Calculated properties

## CsRbSn2O3 [R-3m], +1.2% shear strain between [1-100] and [0001]
r2SCANh results
calculated E$_g$^dir: 1.913 eV

## Zn$_4$CoTi$_5$ [P4/mmm, #123]
r2SCAN results
formation energy per atom: -0.23 eV per atom

## Pd$_3$Rh$_2$ [R-3m, #166], at 4 GPa
r2SCAN results
unit cell dimension a: 2.724 Å
unit-cell parameter c: 33.21 Å
calculated density: 12.25 g/cm³
avg. NN distance r$_{NN}$: 2.680 Å

## YNiSi [I41md]
HSE06 results
volume: 18.0 Å³/atom

## ordered Sn$_3$Te$_{0.5}$Se$_{0.5}$ [Pmm2, #25], -1.6% biaxial strain in the (010) plane
PBEsol results
volume: 26.9 Å³/atom

## Ni$_8$V [I4/mmm, #139]
PET-OMat-S (machine-learned potential) results
minimum optical phonon frequency ω$_{min}$ at the Γ point (imaginary modes negative): 175.3 cm⁻¹

## LaAlTeSe [Pm], -2.25% uniaxial strain along [010]
PBEsol results
elastic strain energy: 3.065 meV atom⁻¹
uniaxial tensile stress (negative in compression): -1.655 GPa

## W$_4$N$_3$ [Cmmm, #65]
PET-MAD-S 1.6 (machine-learned potential) results
bulk elastic modulus: 327 GPa

## Ag$_2$CaS$_2$ [P-3m1, #164]
HSE06 results
formation energy per atom: -0.99 eV per atom

## C10H4Bi2S2 [P21/c]
HSE06+D3(BJ) results
remark: doubtful
calculated E$_g$^dir: 0.764 eV

## Ru$_4$Ni [I4/mmm, #139]
PBEsol results
volume: 12.9 Å³/atom

## ordered Mg$_{0.5}$Cd$_{0.5}$Cl [P6$_3$/mmc, #194]
HSE06 results
remark: doubtful: it includes the strain energy of another functional's geometry
formation energy per atom: -1.35 eV per atom